DFT results

Within HSE06, YIr₄In [#216] (keeping the YNi₄In lattice) is found to have a N(E) within ~0.2 eV of E_F of 0.556 states/eV per atom. Ba₂Rh₂Si₅Ge [#38] was studied in HSE06, where its calculated energy band gap equals 0.00 eV. Within HSE03, MgSc2Cd [Fm-3m] is found to have a N(E) within ~0.2 eV of E_F of 0.787 states/eV per atom and an average electron speed at the Fermi level of 3.156 10⁵ m/s. Within SevenNet-l3i5+D3(BJ) (machine-learned potential), BiSbAlS₄Cl [#8] (keeping the BiSbAlS₄Br lattice) is found to have a wavenumber of the lowest-lying optical phonon at the Brillouin zone centre (negative if imaginary) of 34.72 cm^-1. Within HSE06, LaY2Cd [Pmm2] (on the lattice of LaY2In) is found to have a calculated energy band gap of 0.00 eV. Pb5HgSe3Te3 [P3m1] was studied in revTPSS, where its directionally averaged hole effective mass (harmonic mean) equals 0.349 m_e. Within GW (G₀W₀@r2SCAN), BiGaO₃ [#161] is found to have a calculated E_g^dir of 4.403 eV. Within PBEsol, CsK3AuCl3 [Pm-3m] (+3% biaxial strain in the (111) plane) is found to have an average volume per atom of 36.1 Å^3/atom.